Relaxed structures from a DFT study of a P vacancy near the interface of HfO2 on In-terminated InP(001)

They can include metastable forms and reference structures, such as a clean host or a free molecule. Learned potentials proposed many of the starting structures, and made any amorphous part.

A periodic cell (H2Hf40In48O91P39, charge -3), relaxed in r2SCAN:
220
Lattice="11.8136 0 0 0 11.8136 0 -0.8021 0.7051 27.9106" pbc="T T T"
O 1.341 1.591 0.224
In 9.184 5.581 0.194
In 11.726 8.795 0.276
In 5.286 9.263 0.282
In 8.695 0.128 0.629
In 11.55 3.099 0.794
In 2.737 0.099 1.191
P 7.244 4.464 1.508
P 4.038 7.523 1.643
P 1.328 4.83 1.683
P 10.074 7.473 1.675
P 4.322 1.91 1.817
P 6.931 10.511 1.818
P 1.081 10.283 2.022
P 10.019 1.632 2.136
In 5.701 6.015 2.992
In 8.497 8.975 3.17
In 2.679 3.328 3.264
In 11.57 6.058 3.311
In 5.595 0.208 3.362
In 8.509 3.192 3.436
In 2.663 8.815 3.437
In 11.517 0.091 3.492
P 4.269 4.714 4.649
P 7.076 7.469 4.643
P 1.272 1.665 4.656
P 7.067 1.642 4.837
P 10.117 4.582 4.841
P 9.974 10.367 4.77
P 4.1 10.486 4.756
P 1.21 7.382 4.941
In 2.678 0.236 6.245
In 5.517 3.134 6.238
In 8.569 6.064 6.24
In 5.625 8.992 6.181
In 11.505 8.955 6.291
In 8.553 11.921 6.26
In -0.05 3.143 6.421
In 2.731 5.814 6.453
P 10.004 1.625 7.658
P 3.931 1.852 7.74
P 7 4.644 7.706
P 4.112 7.628 7.692
P 7.065 10.458 7.694
P 1.11 10.578 7.683
P 10.079 7.453 7.774
In 1.865 3.967 8.493
In 5.5 0.264 8.981
In 8.519 3.124 9.106
In 11.479 0.252 9.236
In -0.136 5.906 9.222
In 5.486 6.113 9.223
In 8.58 8.988 9.187
In 2.575 9.076 9.153
P 1.176 1.953 10.431
P 3.792 4.653 10.498
P 4.073 10.634 10.533
P 6.989 1.643 10.553
P 9.92 4.631 10.622
P 7.037 7.578 10.667
P 1.061 7.676 10.701
P 10.04 10.47 10.701
In 5.377 3.171 11.827
In 2.577 0.393 11.874
In 5.527 9.151 11.985
In 8.474 11.958 12.014
In -0.307 3.255 12.051
In 8.488 6.042 12.123
In 2.498 6.171 12.151
In 11.442 9 12.325
P 9.939 1.72 13.417
P 6.864 4.534 13.406
P 4.095 1.704 13.544
P 4.051 7.775 13.528
P 1.291 10.678 13.474
P 7 10.523 13.566
P 0.894 4.808 13.748
P 9.941 7.365 13.738
In 2.774 3.479 14.714
In 11.317 11.929 14.693
In 8.232 2.94 14.796
In 5.563 6.191 14.751
In 8.371 8.917 14.979
In 2.919 9.476 15.037
In 5.718 12.166 14.998
O 10.161 10.224 15.182
O 3.955 5.107 15.597
In 11.027 6.001 15.718
O 7.178 1.513 15.932
O 9.449 4.325 15.864
O 7.054 7.187 15.884
O 4.455 10.674 16.018
H 2.123 8.976 16.489
O -0.398 7.944 16.727
O 2.508 3.099 16.797
O -0.198 11.836 16.767
Hf 10.705 9.865 17.038
O 0.963 5.656 17.14
O 8.607 9.054 17.157
Hf 3.129 5.121 17.423
O 5.054 1.171 17.639
O 6.993 3.625 17.703
Hf 8.928 4.086 17.763
O 3.001 7.132 17.846
O 6.816 11.243 17.797
O 9.11 2.043 17.908
O 10.267 5.752 17.903
Hf 7.188 7.407 17.854
Hf 4.832 10.877 17.942
O -0.03 2.815 17.966
Hf 7.099 1.523 18.137
Hf 3.377 2.031 18.238
Hf 0.979 7.559 18.213
O 5.822 8.811 18.266
O 0.589 9.554 18.346
O 9.753 11.127 18.327
Hf 10.925 1.076 18.382
O 4.395 3.862 18.352
O 5.469 6.317 18.373
O 2.921 11.793 18.425
Hf 0.078 4.555 18.79
O 7.849 5.606 18.918
Hf 8.106 10.179 19.028
O 2.049 4.853 19.217
Hf 5.99 4.563 19.441
Hf 4.251 7.676 19.416
O 8.514 7.979 19.395
O 3.989 9.785 19.531
O 9.932 4.144 19.591
O 0.455 11.9 19.623
Hf 1.873 10.438 19.675
O 6.302 2.588 19.85
O -0.206 6.853 19.867
O 7.728 12.271 19.901
Hf 9.527 6.324 19.986
O 2.148 8.186 19.951
O 3.086 2.471 20.161
O 10.4 1.487 20.523
O 4.156 5.608 20.519
O 6.807 9.807 20.635
O 9.503 10.132 20.615
O 5.012 12.107 20.683
O 0.318 4.061 20.784
Hf 2.325 4.301 21.169
O 0.552 9.887 21.348
Hf 10.967 11.468 21.263
Hf 6.775 1.403 21.407
O 4.855 7.996 21.379
Hf 4.982 10.215 21.437
Hf 10.255 3.288 21.466
O 6.51 4.998 21.477
O 2.843 11.08 21.5
O 9.318 5.224 21.716
Hf 1.006 7.782 21.722
Hf 3.395 1.255 21.772
O 8.252 2.741 22.042
Hf 8.221 9.893 22.133
O 1.99 2.676 22.324
Hf 5.028 6.126 22.335
O 1.841 5.97 22.371
O 5.02 2.098 22.536
O 8.222 7.973 22.509
O 6.731 11.4 22.611
O 0.452 12.254 22.62
O -0.455 7.705 22.941
O 9.695 11.197 22.853
O 2.304 8.741 22.988
O 3.943 4.524 23.085
O -0.587 3.36 23.231
Hf 7.888 4.614 23.161
Hf 1.645 10.675 23.272
O 4.643 10.163 23.424
O 2.747 0.736 23.756
Hf 0.779 2.056 23.926
O 6.545 6.053 23.852
O 4.054 6.793 24.133
O 6.589 3.266 24.339
O 9.121 5.941 24.31
O 8.058 9.838 24.279
O -0.035 10.005 24.312
Hf 4.638 2.995 24.428
Hf 2.252 5.65 24.432
Hf 8.071 7.738 24.497
O 8.998 3.441 24.566
Hf 6.263 10.881 24.621
O 2.221 3.566 24.695
O 10.87 0.886 24.756
O 0.205 5.881 24.803
O 6.023 8.452 24.777
Hf 3.754 8.786 24.815
Hf 9.903 10.786 24.83
O 5.238 0.884 24.926
Hf -0.085 8.022 24.917
O 2.475 10.354 25.128
Hf 10.451 4.657 25.206
O 7.983 12.043 25.228
O 1.987 7.584 25.301
O 9.821 8.562 25.385
Hf 7.867 2.145 25.613
Hf 5.528 6.537 25.726
O -0.034 3.207 25.841
Hf 3.421 12.073 25.792
O 1.456 1.2 25.92
O 4.987 4.605 25.952
O 4.855 10.417 26.11
O 3.746 2.362 26.382
O 7.387 6.853 26.389
O 4.216 7.754 26.648
Hf -0.598 1.185 26.659
Hf 1.881 3.235 26.698
O 2.246 5.204 26.676
O 10.684 11.056 26.779
O 9.446 2.041 26.935
O 9.848 5.035 27.133
O 0.205 8.167 27.06
O 6.747 2.228 27.279
In 1.977 7.114 27.573
In 5.165 3.475 27.839
O 3.148 11.58 27.752
H 8.626 11.194 27.903

A periodic cell (H2Hf40In48O91P39, charge -2, net moment 1 μB), relaxed in r2SCAN:
220
Lattice="11.8136 0 0 0 11.8136 0 -0.8021 0.7051 27.9106" pbc="T T T"
H 9.444 10.476 0.044
O 1.328 1.592 0.229
In 9.162 5.602 0.194
In 11.717 8.837 0.293
In 5.265 9.271 0.276
In 8.714 0.146 0.615
In 11.542 3.119 0.793
In 2.715 0.097 1.194
P 7.174 4.495 1.475
P 1.325 4.837 1.696
P 10.064 7.498 1.672
P 3.996 7.55 1.651
P 4.285 1.912 1.847
P 6.917 10.537 1.795
P 10.015 1.655 2.142
P 1.046 10.327 2.096
In 5.653 6.048 2.984
In 8.483 9.009 3.146
In 2.635 3.322 3.298
In 11.555 6.077 3.292
In 5.569 0.203 3.351
In 8.429 3.196 3.359
In 2.625 8.815 3.468
In 11.516 0.193 3.577
P 7.01 7.533 4.612
P 4.256 4.702 4.66
P 9.968 4.662 4.728
P 7.068 1.625 4.816
P 1.172 1.84 4.848
P 9.976 10.38 4.761
P 4.046 10.524 4.77
P 1.208 7.328 4.986
In 2.601 0.253 6.249
In 5.569 3.148 6.202
In 8.488 6.128 6.182
In 5.573 9.017 6.176
In 8.572 11.932 6.248
In 11.492 8.945 6.269
In 11.541 3.488 6.494
In 2.733 5.72 6.511
P 10.024 1.655 7.65
P 4.03 1.784 7.703
P 7.027 4.636 7.703
P 10.033 7.455 7.722
P 4.113 7.582 7.695
P 1.113 10.54 7.689
P 7.072 10.455 7.677
In 2.51 3.733 8.756
In -0.234 5.644 8.895
In 5.536 12.008 9.032
In 8.505 3.081 9.121
In 11.503 0.255 9.195
In 5.582 6.15 9.212
In 2.551 8.998 9.155
In 8.605 9.001 9.171
P 1.221 1.94 10.426
P 1.014 7.451 10.526
P 4.063 10.568 10.524
P 7.017 1.585 10.578
P 9.948 4.576 10.592
P 4.003 4.721 10.661
P 7.098 7.592 10.679
P 10.09 10.462 10.671
In 2.616 0.358 11.877
In 5.481 3.103 11.927
In 5.548 9.13 11.997
In 8.529 11.913 12.036
In -0.27 3.252 12.05
In 8.551 6.025 12.108
In 2.473 6.178 12.171
In -0.324 8.887 12.206
P 10 1.689 13.409
P 6.949 4.521 13.434
P 1.305 10.597 13.402
P 4.068 7.748 13.523
P 4.107 1.667 13.568
P 7.023 10.502 13.57
P 9.984 7.347 13.724
P 0.919 4.786 13.751
In 2.798 3.465 14.728
In 11.358 11.86 14.667
In 8.304 2.904 14.813
In 5.587 6.161 14.755
In 8.394 8.887 14.976
In 2.937 9.458 15.024
In 5.746 12.139 15.027
O 10.171 10.195 15.177
O 3.971 5.095 15.599
In 11.033 5.997 15.739
O 7.207 1.502 15.928
O 9.489 4.312 15.876
O 7.067 7.178 15.877
O 4.462 10.657 16.016
H 2.099 8.987 16.456
O -0.401 7.934 16.735
O -0.195 11.823 16.75
O 2.512 3.099 16.8
Hf 10.707 9.857 17.043
O 0.961 5.649 17.136
O 8.608 9.045 17.152
Hf 3.135 5.128 17.431
O 5.057 1.17 17.624
O 6.994 3.625 17.699
Hf 8.928 4.088 17.771
O 2.994 7.141 17.841
O 6.815 11.244 17.792
O 9.113 2.045 17.905
O 10.267 5.754 17.912
Hf 7.185 7.407 17.855
Hf 4.831 10.874 17.946
O -0.021 2.808 17.971
Hf 7.101 1.524 18.142
Hf 3.381 2.03 18.24
Hf 0.973 7.551 18.227
O 5.821 8.812 18.267
O 0.596 9.547 18.34
O 9.751 11.124 18.32
Hf 10.928 1.07 18.372
O 4.393 3.863 18.358
O 5.46 6.316 18.361
O 2.922 11.793 18.423
Hf 0.076 4.548 18.794
O 7.844 5.609 18.919
Hf 8.103 10.178 19.028
O 2.044 4.873 19.218
Hf 5.988 4.569 19.442
Hf 4.246 7.676 19.42
O 8.505 7.982 19.395
O 3.985 9.785 19.532
O 9.928 4.145 19.594
O 0.449 11.895 19.616
Hf 1.87 10.438 19.677
O 6.299 2.593 19.847
O -0.214 6.86 19.88
O 7.723 12.276 19.899
Hf 9.522 6.328 19.991
O 2.145 8.184 19.957
O 3.075 2.478 20.159
O 10.398 1.49 20.515
O 4.152 5.624 20.515
O 6.8 9.817 20.632
O 9.495 10.137 20.614
O 5.004 12.114 20.676
O 0.315 4.061 20.785
Hf 2.321 4.309 21.174
O 0.545 9.893 21.348
Hf 10.958 11.474 21.261
Hf 6.767 1.408 21.407
O 4.85 8.006 21.382
Hf 4.975 10.223 21.438
Hf 10.246 3.289 21.468
O 6.501 5.004 21.479
O 2.836 11.086 21.499
O 9.31 5.227 21.718
Hf 0.992 7.79 21.728
Hf 3.385 1.261 21.769
O 8.245 2.745 22.046
Hf 8.211 9.902 22.133
O 1.984 2.683 22.326
Hf 5.019 6.136 22.337
O 1.825 5.976 22.376
O 5.011 2.104 22.532
O 8.209 7.982 22.511
O 6.72 11.409 22.611
O 0.442 12.264 22.618
O 9.685 11.204 22.853
O -0.464 7.719 22.953
O 2.296 8.75 22.992
O 3.927 4.532 23.073
O -0.601 3.372 23.237
Hf 7.876 4.623 23.162
Hf 1.634 10.683 23.272
O 4.63 10.177 23.425
O 2.74 0.745 23.756
Hf 0.766 2.065 23.922
O 6.532 6.064 23.855
O 4.038 6.8 24.136
O 6.57 3.277 24.332
O 9.105 5.953 24.311
O 8.043 9.849 24.279
O -0.048 10.02 24.315
Hf 4.619 3.006 24.419
Hf 2.232 5.664 24.432
Hf 8.056 7.749 24.497
O 8.98 3.452 24.579
Hf 6.25 10.892 24.622
O 2.201 3.582 24.698
O 10.85 0.902 24.753
O 0.188 5.897 24.817
O 6.004 8.463 24.782
Hf 3.741 8.799 24.81
Hf 9.89 10.8 24.83
O 5.225 0.902 24.933
Hf -0.101 8.041 24.927
O 2.462 10.365 25.129
Hf 10.431 4.675 25.213
O 7.965 12.05 25.241
O 1.973 7.597 25.306
O 9.805 8.575 25.391
Hf 7.836 2.156 25.611
Hf 5.509 6.547 25.727
Hf 3.404 12.085 25.79
O 1.438 1.217 25.912
O -0.059 3.226 25.856
O 4.963 4.614 25.936
O 4.839 10.432 26.111
O 3.726 2.375 26.394
O 7.369 6.864 26.389
Hf -0.617 1.204 26.654
Hf 1.859 3.251 26.698
O 2.23 5.217 26.689
O 4.197 7.768 26.658
O 10.683 11.074 26.782
O 9.415 2.038 26.944
O 9.824 5.051 27.145
O 0.201 8.207 27.077
O 6.733 2.251 27.29
In 1.976 7.141 27.557
In 5.126 3.479 27.824
O 3.117 11.584 27.751

A periodic cell (H2Hf40In48O91P39, charge -2, net moment 1 μB), relaxed in r2SCAN:
220
Lattice="11.8136 0 0 0 11.8136 0 -0.8021 0.7051 27.9106" pbc="T T T"
O 1.333 1.612 0.222
In 9.147 5.595 0.192
In 11.712 8.819 0.262
In 5.277 9.28 0.277
In 8.673 0.139 0.619
In 11.523 3.105 0.782
In 2.722 0.116 1.173
P 7.181 4.489 1.491
P 10.018 7.527 1.628
P 4.019 7.553 1.648
P 1.311 4.841 1.658
P 4.327 1.896 1.825
P 6.907 10.535 1.83
P 1.051 10.326 2.021
P 9.99 1.642 2.137
In 5.661 6.045 3.01
In 2.679 3.328 3.213
In 11.527 6.124 3.214
In 8.464 9.005 3.179
In 5.582 0.21 3.393
In 8.431 3.193 3.387
In 2.652 8.876 3.418
In 11.49 0.121 3.51
P 1.259 1.712 4.662
P 4.211 4.72 4.655
P 10.023 4.665 4.704
P 7.039 7.5 4.657
P 9.944 10.396 4.787
P 4.072 10.516 4.803
P 7.039 1.665 4.869
P 1.145 7.448 4.854
In 5.499 3.19 6.236
In 0.017 3.458 6.209
In 8.559 6.094 6.215
In 5.542 8.947 6.219
In 8.588 0.178 6.287
In 2.622 0.265 6.259
In 2.389 5.638 6.309
In 11.48 8.967 6.272
P 10.155 1.754 7.582
P 3.968 7.445 7.614
P 7.032 4.641 7.701
P 7.059 10.463 7.679
P 1.117 10.55 7.688
P 3.905 1.897 7.763
P 10.139 7.393 7.773
In 5.504 0.258 9.009
In 8.573 3.109 9.069
In 2.178 3.714 9.054
In 2.591 9.004 9.116
In 11.475 0.243 9.18
In -0.052 5.772 9.208
In 5.511 6.128 9.165
In 8.608 8.969 9.156
P 7.047 1.621 10.53
P 4.086 10.572 10.508
P 1.147 1.816 10.58
P 9.969 4.585 10.618
P 7.06 7.563 10.635
P 3.972 4.712 10.675
P 1.095 7.594 10.671
P 10.067 10.453 10.666
In 5.49 3.102 11.905
In 2.638 12.097 11.941
In 5.561 9.124 11.982
In 8.504 11.917 12.011
In -0.313 3.236 12.127
In 8.526 6.034 12.095
In 2.514 6.191 12.237
In 11.453 8.944 12.282
P 9.953 1.673 13.434
P 6.941 4.523 13.427
P 1.303 10.587 13.483
P 4.132 1.662 13.563
P 4.101 7.767 13.558
P 7.022 10.501 13.562
P 9.963 7.345 13.725
P 0.923 4.787 13.775
In 2.809 3.451 14.729
In 11.346 11.881 14.69
In 8.277 2.913 14.828
In 5.6 6.156 14.772
In 8.392 8.894 14.983
In 5.752 12.13 15.032
In 2.948 9.441 15.076
O 10.171 10.198 15.179
O 3.977 5.087 15.595
In 11.035 5.998 15.742
O 7.202 1.497 15.938
O 9.485 4.314 15.872
O 7.083 7.174 15.884
O 4.473 10.658 16.029
H 2.141 8.982 16.529
O -0.384 7.939 16.721
O 2.518 3.088 16.798
O -0.189 11.821 16.762
Hf 10.71 9.857 17.047
O 0.969 5.65 17.138
O 8.616 9.046 17.156
Hf 3.139 5.118 17.429
O 5.064 1.167 17.633
O 7.001 3.625 17.695
Hf 8.935 4.088 17.771
O 3.006 7.127 17.846
O 6.824 11.243 17.794
O 9.117 2.045 17.907
O 10.271 5.756 17.905
Hf 7.196 7.405 17.861
O -0.024 2.811 17.965
Hf 4.841 10.874 17.959
Hf 7.108 1.523 18.146
Hf 3.387 2.025 18.242
Hf 0.985 7.553 18.221
O 5.831 8.811 18.27
O 9.756 11.126 18.325
Hf 10.932 1.073 18.38
O 4.402 3.859 18.353
O 5.473 6.315 18.361
O 0.585 9.546 18.352
O 2.926 11.79 18.422
Hf 0.084 4.55 18.793
O 7.853 5.606 18.923
Hf 8.109 10.178 19.031
O 2.055 4.851 19.213
Hf 5.994 4.567 19.441
Hf 4.256 7.672 19.42
O 8.516 7.98 19.397
O 3.99 9.781 19.534
O 9.936 4.148 19.592
O 0.458 11.899 19.619
Hf 1.875 10.437 19.677
O 6.309 2.592 19.846
O -0.202 6.852 19.871
O 7.73 12.272 19.902
Hf 9.533 6.326 19.992
O 2.151 8.184 19.951
O 3.089 2.475 20.16
O 10.402 1.488 20.513
O 4.16 5.622 20.509
O 6.805 9.811 20.632
O 9.501 10.131 20.616
O 5.01 12.109 20.669
O 0.321 4.059 20.782
Hf 2.326 4.302 21.172
O 0.551 9.891 21.346
Hf 10.963 11.47 21.259
Hf 6.774 1.407 21.408
O 4.856 8.003 21.383
Hf 4.981 10.22 21.439
Hf 10.251 3.287 21.465
O 6.508 5.002 21.476
O 2.841 11.084 21.497
O 9.318 5.227 21.717
Hf 1.002 7.788 21.721
Hf 3.393 1.256 21.769
O 8.251 2.744 22.039
Hf 8.215 9.899 22.133
O 1.988 2.675 22.32
Hf 5.024 6.132 22.334
O 1.833 5.974 22.367
O 5.02 2.098 22.531
O 8.212 7.981 22.512
O 6.72 11.404 22.606
O 0.444 12.259 22.617
O 9.686 11.206 22.848
O -0.459 7.716 22.941
O 2.303 8.748 22.986
O 3.936 4.525 23.068
O -0.591 3.364 23.224
Hf 7.883 4.624 23.157
Hf 1.638 10.681 23.27
O 4.633 10.179 23.425
O 2.739 0.74 23.754
Hf 0.77 2.063 23.918
O 6.535 6.06 23.851
O 4.04 6.796 24.13
O 6.584 3.273 24.332
O 9.108 5.955 24.31
O 8.044 9.85 24.281
O -0.046 10.019 24.312
Hf 4.632 3.003 24.419
Hf 2.235 5.662 24.424
Hf 8.057 7.749 24.498
O 8.995 3.455 24.561
Hf 6.253 10.897 24.62
O 2.205 3.58 24.687
O 10.857 0.9 24.753
O 0.191 5.894 24.808
O 6.003 8.458 24.776
Hf 3.745 8.795 24.805
Hf 9.89 10.802 24.825
O 5.224 0.899 24.926
Hf -0.099 8.037 24.915
O 2.467 10.361 25.128
Hf 10.434 4.678 25.215
O 7.975 12.065 25.212
O 1.974 7.596 25.293
O 9.809 8.574 25.387
Hf 7.862 2.163 25.61
Hf 5.509 6.544 25.72
O -0.05 3.225 25.842
Hf 3.408 12.084 25.787
O 1.443 1.213 25.916
O 4.977 4.609 25.937
O 4.849 10.432 26.112
O 3.73 2.376 26.383
O 7.366 6.861 26.383
O 4.193 7.762 26.65
Hf -0.608 1.202 26.652
Hf 1.864 3.255 26.686
O 2.245 5.219 26.674
O 10.662 11.078 26.778
O 9.44 2.066 26.942
O 9.816 5.053 27.139
O 0.206 8.195 27.062
O 6.738 2.248 27.278
In 1.986 7.14 27.551
O 3.13 11.586 27.747
In 5.14 3.479 27.82
H 8.561 11.207 27.855

A periodic cell (H2Hf40In48O91P39, charge -1), relaxed in r2SCAN:
220
Lattice="11.8136 0 0 0 11.8136 0 -0.8021 0.7051 27.9106" pbc="T T T"
O 1.333 1.595 0.232
In 9.163 5.611 0.192
H 9.561 10.466 0.2
In 11.714 8.865 0.306
In 5.262 9.274 0.267
In 8.768 0.167 0.612
In 11.569 3.144 0.785
In 2.716 0.105 1.194
P 7.17 4.508 1.495
P 1.347 4.849 1.71
P 10.084 7.49 1.687
P 3.987 7.562 1.654
P 6.934 10.553 1.757
P 4.276 1.925 1.871
P 10.045 1.694 2.146
P 1.04 10.364 2.14
In 5.633 6.062 2.986
In 8.493 9.024 3.109
In 5.58 0.203 3.323
In 2.63 3.338 3.327
In 11.58 6.076 3.302
In 8.443 3.208 3.352
In 2.625 8.823 3.471
In 11.52 0.257 3.617
P 7.002 7.559 4.582
P 4.254 4.71 4.699
P 9.971 4.682 4.746
P 9.988 10.393 4.74
P 7.09 1.619 4.79
P 4.045 10.543 4.759
P 1.153 1.922 4.952
P 1.234 7.315 5.013
In 5.616 3.143 6.178
In 8.451 6.149 6.154
In 5.576 9.033 6.154
In 11.509 8.963 6.239
In 8.571 11.917 6.223
In 2.603 0.254 6.253
In 11.399 3.485 6.576
In 2.79 5.757 6.573
P 9.991 1.614 7.688
P 4.124 1.721 7.667
P 7.046 4.63 7.701
P 9.974 7.526 7.662
P 4.163 7.601 7.718
P 1.125 10.533 7.685
P 7.082 10.45 7.664
In 2.685 3.6 8.736
In 11.401 5.683 8.774
In 8.48 3.06 9.147
In 2.551 8.98 9.149
In 5.571 11.965 9.055
In 11.526 0.237 9.201
In 5.621 6.143 9.223
In 8.591 9.022 9.182
P 1.251 1.939 10.396
P 1.006 7.363 10.435
P 4.066 10.543 10.523
P 7.022 1.556 10.606
P 9.965 4.554 10.578
P 4.039 4.699 10.651
P 7.121 7.586 10.69
P 10.106 10.45 10.67
In 2.631 0.348 11.872
In 5.49 3.078 11.951
In -0.235 3.243 12.04
In 5.555 9.113 12.005
In 8.572 6.008 12.11
In 2.47 6.14 12.139
In 8.551 11.893 12.06
In -0.322 8.826 12.16
P 10.031 1.681 13.401
P 6.969 4.506 13.43
P 1.305 10.553 13.35
P 4.064 7.715 13.496
P 4.102 1.65 13.578
P 7.026 10.489 13.574
P 0.931 4.777 13.739
P 9.998 7.329 13.72
In 11.372 11.823 14.649
In 2.803 3.46 14.736
In 8.328 2.888 14.815
In 5.593 6.144 14.751
In 8.398 8.873 14.976
In 2.942 9.436 15.002
In 5.75 12.127 15.04
O 10.175 10.175 15.166
O 3.977 5.087 15.597
In 11.031 5.993 15.755
O 7.216 1.496 15.918
O 9.494 4.308 15.874
O 7.065 7.174 15.867
O 4.457 10.639 16.005
H 2.074 8.978 16.416
O -0.407 7.928 16.738
O -0.197 11.816 16.732
O 2.511 3.1 16.801
Hf 10.708 9.851 17.04
O 0.959 5.645 17.129
O 8.606 9.036 17.144
Hf 3.14 5.131 17.434
O 5.056 1.165 17.605
O 6.992 3.622 17.695
Hf 8.925 4.085 17.771
O 2.988 7.147 17.836
O 6.81 11.241 17.785
O 9.11 2.042 17.899
O 10.265 5.75 17.911
Hf 7.18 7.405 17.851
Hf 4.826 10.865 17.938
O -0.026 2.806 17.966
Hf 7.099 1.522 18.141
Hf 3.384 2.027 18.237
Hf 0.969 7.545 18.233
O 5.818 8.81 18.264
O 0.602 9.544 18.329
O 9.748 11.12 18.309
Hf 10.927 1.065 18.361
O 4.391 3.861 18.358
O 5.451 6.312 18.354
O 2.924 11.791 18.418
Hf 0.073 4.543 18.793
O 7.839 5.609 18.917
Hf 8.099 10.177 19.025
O 2.039 4.883 19.216
Hf 5.985 4.569 19.443
Hf 4.241 7.675 19.42
O 8.497 7.982 19.392
O 3.982 9.785 19.53
O 9.922 4.145 19.594
O 0.443 11.891 19.607
Hf 1.868 10.437 19.675
O 6.296 2.592 19.843
O -0.223 6.863 19.884
O 7.719 12.277 19.893
Hf 9.516 6.328 19.994
O 2.141 8.183 19.959
O 3.069 2.479 20.155
O 10.396 1.493 20.508
O 4.151 5.625 20.515
O 6.797 9.822 20.631
O 9.493 10.142 20.609
O 5.002 12.118 20.677
O 0.313 4.059 20.783
Hf 2.317 4.312 21.171
O 0.542 9.896 21.346
Hf 10.955 11.479 21.257
Hf 6.765 1.409 21.406
O 4.848 8.008 21.381
Hf 4.971 10.225 21.435
Hf 10.243 3.29 21.468
O 6.498 5.005 21.482
O 2.832 11.091 21.496
O 9.306 5.227 21.719
Hf 0.985 7.795 21.73
Hf 3.383 1.265 21.767
O 8.243 2.745 22.05
Hf 8.21 9.905 22.13
O 1.983 2.69 22.328
Hf 5.018 6.141 22.337
O 1.82 5.98 22.375
O 5.009 2.109 22.532
O 8.208 7.984 22.509
O 6.722 11.415 22.614
O 0.44 12.272 22.616
O 9.683 11.21 22.851
O -0.465 7.724 22.962
O 2.295 8.756 22.991
O 3.925 4.538 23.079
O -0.609 3.383 23.244
Hf 7.871 4.623 23.164
Hf 1.631 10.689 23.269
O 4.627 10.183 23.423
O 2.741 0.752 23.756
Hf 0.763 2.07 23.919
O 6.528 6.07 23.858
O 4.035 6.807 24.139
O 6.561 3.284 24.334
O 9.099 5.954 24.311
O 8.045 9.853 24.274
O -0.052 10.026 24.313
Hf 4.614 3.01 24.415
Hf 2.226 5.672 24.426
Hf 8.054 7.754 24.495
O 8.969 3.451 24.595
Hf 6.25 10.889 24.623
O 2.193 3.592 24.7
O 10.842 0.912 24.752
O 0.184 5.906 24.824
O 6.003 8.476 24.787
Hf 3.737 8.808 24.803
Hf 9.889 10.805 24.827
O 5.228 0.911 24.94
Hf -0.107 8.051 24.934
O 2.458 10.373 25.127
Hf 10.427 4.679 25.207
O 1.969 7.606 25.304
O 7.958 12.037 25.276
O 9.8 8.578 25.399
Hf 7.815 2.153 25.612
Hf 5.505 6.554 25.726
Hf 3.401 12.093 25.788
O 1.434 1.228 25.906
O -0.07 3.235 25.872
O 4.967 4.623 25.955
O 4.83 10.439 26.108
O 3.723 2.383 26.404
O 7.363 6.871 26.395
Hf -0.618 1.211 26.65
Hf 1.856 3.262 26.695
O 2.226 5.227 26.698
O 4.189 7.779 26.663
O 10.7 11.079 26.776
O 9.397 2.014 26.957
O 0.209 8.236 27.092
O 9.823 5.056 27.151
O 6.738 2.264 27.307
In 1.991 7.164 27.539
In 5.123 3.483 27.829
O 3.109 11.588 27.753
